First-principles data

At the r²SCAN level, an O vacancy with added N near the interface of amorphous Al2O3 on amorphous InGaZnO4 (0.4 Å into the amorphous Al2O3 from interface 2) (remark: one site in one model; a metastable level in HSE06; includes a wider rearrangement of the stack; the same calculation in HSE06 missed its lab check) shows a transition level above valence band of amorphous InGaZnO4 (+3/+2) of 0.68 eV, a transition level above valence band of amorphous InGaZnO4 (+2/+1) of 1.12 eV and a transition level above valence band of amorphous InGaZnO4 (+1/0) of 0.97 eV. According to r²SCAN, a-In-Ga-O (In:Ga = 1:2) containing an H_i defect (mean over sites) (remark: a learned potential made the glass; not checked against measurements) has a lowest single-hop barrier (charge +1, the proton moves to another O) of 0.73 eV. At the r²SCAN level, substitutional P on the Cu sublattice at the (211) twin boundary in θ-CuAl₂ (substituting on the most open Cu site, one solute atom per 0.74 nm²) (remark: not checked against measurements) shows a segregation energy from a substitutional site in bulk CuAl2 (negative if bound) of 0.00 eV. According to PBEsol ΔSCF on r²SCAN geometries, interstitial Si in zinc-blende SiGe (space group F-43m) (an ordered alloy, charge 0, atom: Ge with 4 Si at 2.39 to 2.58 Å and 1 Ge at 2.63 Å, bonded to the defect's own Ge) (remark: such values missed their lab check; one k-point can split like atoms by about 0.3 eV) has a core-level Ge 2p binding-energy shift (relative to the perfect crystal) of 0.23 eV. According to r²SCAN on HSE06 geometries, the As(Si)–Va(C) pair in 4H-SiC (4H polytype, charge 0, spin 1/2, on the hexagonal site of Si and the quasi-cubic site of C, about Cs symmetry, nucleus: C with 4 Si at 1.87 to 1.91 Å, 4.8 Å from the atom with the most spin, mean of 2 alike) (remark: in a test radical the isotropic part was over 25% off the all-electron value) has an isotropic ¹³C hyperfine coupling a of 35.0 MHz and an axial ¹³C hyperfine coupling b (A∥ = a + 2b) of 3.65 MHz. At the LAK ΔSCF on r²SCAN geometries level, an In atom (neighbours O at 2.03, 2.05, 2.07, 2.19 and 2.52 Å; nearest metal Ga at 3.07 Å; 3.07 Å from the defect) at interstitial H (charge +1; as a hydroxyl; nearest metals Zn at 2.5 Å, In at 2.5 Å, In at 2.6 Å, Ga at 2.7 Å and In at 3.1 Å) in amorphous mixed oxide of indium, gallium and zinc in the atomic proportions 2:1:1 (remark: not checked against measurements; a learned potential made the glass; without the cell's charged background, about 0.2 eV higher per unit of positive charge) shows a core-level In 3d binding-energy shift (relative to its element's mean in the defect-free film) of 0.46 eV. At the r²SCAN ΔSCF on r²SCAN+rVV10 geometries level, a surface Si atom (bonded to 4 Ni and Si, and to N of the adsorbate; level with the adsorbate-free surface's top heavy atom) beside intact adsorbed HNEtMe on clean NiSi(010) surface (indexed in Pnma with b as the shortest axis) (coverage 0.89 per nm²) (remark: its lab check passed, but had no case like this; the thin slab distorts; the surface is metastable, as it has a lower form) shows a core-level Si 2p3/2 binding energy (from the Fermi level, calibrated to one measured line) of 99.81 eV, a core-level Si 2p3/2 binding-energy shift (relative to the substrate's own line) of 0.24 eV, an initial-state part of the Si 2p3/2 shift (relative to the substrate's own line) of 0.15 eV and a final-state (screening) part of the Si 2p3/2 shift (relative to the substrate's own line) of 0.09 eV. At the r²SCAN level, gallium diffusing interstitially in Ge-I (path: the lowest for long-range travel, charge +1) (remark: this method missed its lab check) shows a migration volume (positive if pressure raises the barrier) of 4.8 Å³, a slope of the migration barrier with tensile biaxial strain in the (001) plane of -28 meV/%, a slope of the migration barrier with tensile strain under uniaxial stress along [110] (minimum over orientations) of -53 meV/% and a slope of the migration barrier with tensile strain under uniaxial stress along [110] (maximum over orientations) of 26 meV/%. According to r²SCAN ΔSCF on r²SCAN+rVV10 geometries, a C atom (in C2H6N; bonded to 3 H and N; C-N 1.46 Å; one of 2 alike) of reacted Sn(NMe2)4 (split into C4H12N2Sn (with no bond to the surface), C2H6N (on Si) and C3H9N (with CH3 from the slab, with no bond to the surface)) on α-cristobalite SiO₂(101) slab terminated by 2.4 Me3SiO and 2.4 OH groups per nm² of surface (coverage 0.61 per nm²) (remark: its lab check passed, but had no case like this; one of several forms of this termination; other products may be lower) has a core-level C 1s binding energy (from the vacuum level of the adsorbate-free surface, calibrated to one measured line) of 290.71 eV. At the optB88-vdW//rev-vdW-DF2 level, the reaction Rh(cyclo[CCH2CH2CHCHCH2CH2CH])(Cp)* → Rh(Cp)* + cyclo[CCH2CH2CHCHCH2CH2CH]* on Rh(211) (remark: the same calculation in rev-vdW-DF2 missed its lab check; the barrier may be far too high, as the path may not begin at the reactant's lowest pose; only an estimate, as no saddle converged) shows an activation barrier from the adsorbed reactant of 1.39 eV. According to transition-state theory with Eckart tunneling on r²SCAN-D4//ωB97X-D3(BJ), the gas-phase ligand-exchange reaction GeCl₄ + SiH(CH₃)₃ → GeHCl₃ + SiCl(CH₃)₃ (remark: not checked against measurements) has a log10 of the rate constant in cm³ molecule⁻¹ s⁻¹ (100 °C, high-pressure limit) of -33.0, a log10 of the rate constant in cm³ molecule⁻¹ s⁻¹ (200 °C, high-pressure limit) of -29.0, a log10 of the rate constant in cm³ molecule⁻¹ s⁻¹ (300 °C, high-pressure limit) of -26.4 and a log10 of the rate constant in cm³ molecule⁻¹ s⁻¹ (400 °C, high-pressure limit) of -24.6. At the PBEsol + dilute-defect thermodynamics level, Alᵢ in cubic AlMo₃ (space group #223) (in an open site, not as a dumbbell, lowest such form found) (remark: not checked against measurements) shows an effective (Arrhenius) formation energy at 300 °C (stoichiometric crystal) of 7.19 eV, an effective (Arrhenius) formation energy at 300 °C (0.2 at.% excess Al) of 6.17 eV and an effective (Arrhenius) formation energy at 300 °C (0.2 at.% excess Mo) of 8.20 eV. According to HSE06 on r²SCAN geometries, a Ga atom (bonded to 4 O at 1.85 to 1.90 Å) (the higher in coupling of 2 such) in Ga₂O₃ (amorphous) (defect-free, quenched sample 2) (remark: such values missed their lab check; a learned potential made the glass; the sign means little, as η is near 1) has a quadrupole coupling C_Q of ⁷¹Ga of 17.4 MHz. At the CCSD(T)//PBE0-D3(BJ) level, the gas-phase reaction WOI2 → WI2 + O (remark: not checked against measurements) shows a reaction enthalpy at 298 K of 737.7 kJ/mol. According to ωB97M-V//ωB97X-D3(BJ), the gas-phase dissociation TiF3(OH)⁺ → TiF3 + OH⁺ (remark: not checked against measurements) has a dissociation energy at 0 K of 5.34 eV. According to optB88-vdW//rev-vdW-DF2, SiOC(CH₃)(CHC(CH₃)(O)) on Mo(321) (remark: the same calculation in rev-vdW-DF2 missed its lab check) has a formation energy (against CH4(g), H2O(g), SiH4(g) and H2(g)) of 0.84 eV. At the ωB97M-V/C-PCM//B3LYP-D4 level, the reaction HF + In(OH)₂(AsH₂)(H₂O) → AsH₃ + InF(OH)₂(H₂O) in aqueous solution (undissociated molecules at 1 mol/L in pure water, no explicit solvent) (remark: checked against only a few measurements) shows a Gibbs energy of reaction at 25 °C of 1.5 kJ/mol. At the rev-vdW-DF2 level, the reaction Co(cyclo[C(CHCH3)CHCHCHCH])(EtCp)* → Co(EtCp)* + cyclo[C(CHCH3)CHCHCHCH]* on Co(0001) (remark: this method missed its lab check) shows an activation barrier from the adsorbed reactant of 0.82 eV. According to ωB97X-D3(BJ), the reactant complex of the gas-phase protolysis Ir(EtCp)(cod) + HI → Ir(cod)I + EtCpH (singlet; EtCpH: 1-ethylcyclopentadiene, cod: 1,5-cyclooctadiene) has a Ir-C distance (bond that the reaction breaks) of 2.19 Å, a Ir-C Mayer bond order (bond that the reaction breaks) of 1.96, a H-I distance (bond that the reaction breaks) of 1.64 Å, a H-I Mayer bond order (bond that the reaction breaks) of 0.86, a Ir-I distance (bond that the reaction forms) of 4.14 Å and a Ir-I Mayer bond order (bond that the reaction forms) of 0.04. According to HSE, the Zn(In)–Va(In) pair in bixbyite In₂O₃ (charge -1, spin 1/2, on the In site with 6 O at a mean 2.18 Å and the In site with 6 O at a mean 2.19 Å, about C1 symmetry, nucleus: O with 4 In at 2.16 to 2.26 Å, 3.62 Å from the atom with the most spin) has a net p spin on the atom (in its PAW sphere) of 0.012 electrons. According to LC-ωPBE-D3(BJ)/SMD//B3LYP-D4, neutral aqueous hydrolysis of In(OH)₂(H₂O)–AsH₂ (a cluster mimicking InAs) at the In–As bond (3 further explicit waters, in pure water, hydrolysis) (remark: this method missed its lab check; the metal has fewer neighbors than in many solids, so may react far more easily than its film; the metal may hold too few waters; ωB97M-V's barriers on metals are below measured ones) has a Gibbs energy barrier at 25 °C (largest rise from the reactants or any minimum reached first) of 79.5 kJ/mol and a log10 of the Eyring rate per bond in s⁻¹ (25 °C, in pure water) of -1.1. According to r²SCAN+rVV10, benzene adsorbed on bare Ir(111) (coverage 0.98 per nm², intact) has a shortest bond from adsorbate C to surface Ir of 2.17 Å and a largest change in C-C bond length on adsorption of 0.086 Å. According to ωB97M-V//ωB97X-D3(BJ), gaseous W(PH3) (name: (phosphine)tungsten) has a W 5d share of the extra electron's orbital in the rearranged anion of 46 %, a W 6s share of the extra electron's orbital in the rearranged anion of 42 %, a share of the extra electron's orbital in the rearranged anion that lies outside the free atoms' occupied shells of 7 % and a root-mean-square radius of the extra electron's orbital in the rearranged anion of 2.0 Å. At the r²SCAN level, S at the [11̄00](112̄4) STGB in hcp Ru (tilt axis [11̄00], boundary plane (112̄4)) (one solute atom per 0.65 nm²) (remark: this method missed its lab check) shows a segregation energy from a substitutional site in bulk Ru (negative if bound) (most stable site) of -2.37 eV.